Simulation summary

compound; symmetry; system; theory; remark; result
In₂O₂(CO₃); Cmcm; -; HSE06; -; "calculated smallest direct band-gap energy E_g,dir 3.87 eV; ρ_calc 6.04 g/cm^3; E_hull (compound itself excluded from the hull) 92 meV/atom"
LiCoS₂; P-3m1; temperature: 300, bands: hse06, carriers: holes, doping: 19; perturbation theory (r²SCAN); -; electronic relative permittivity ε_el provided to AMSET 11.6
TaNbSe₄S₂; Pm; -; r²SCAN+rVV10, from the Fermi surface; -; average plasma frequency ω_p 4.82 eV
Er₃CuSiS₇; P6₃; -; r2SCAN; -; "maximum thickness-extensional electromechanical coupling k_t² 21.1 %; largest d_33 over all crystal orientations 45.9 pC/N; highest longitudinal piezoelectric stress constant 1.76 C/m2; largest thin-film transverse piezoelectric coefficient e31,f 1.67 C/m2; maximum longitudinal piezoelectric voltage coefficient 193.8 mV m/N; largest ratio of the squared effective piezoelectric coefficient e31,f to the absolute permittivity 15.2 GPa"
LaPdSb; P6₃mc; -; PBEsol; -; formation energy per atom -1.1 eV atom⁻¹
Cs₂NaSbS₄; C2; -; r²SCAN+rVV10; -; formation energy per atom -1.0 eV atom⁻¹
PmInTe₂; R-3m; -; r2SCAN; 4f levels left out; calculated energy gap 0.1 eV
Lu₂CBr₂; P-3m1; -; a calculation of effective masses (r²SCAN on HSE06+D3's structure, without spin-orbit coupling); -; "m_h* along the lightest direction 1.12 m_e; largest principal effective mass of holes 10.22 m_e; splitting between the top two valence bands at the VBM 0.00 eV; smallest splitting between the lowest and next conduction bands near the conduction band minimum 3.65 eV; minimum splitting between the top two valence bands near the VBM 0.00 eV"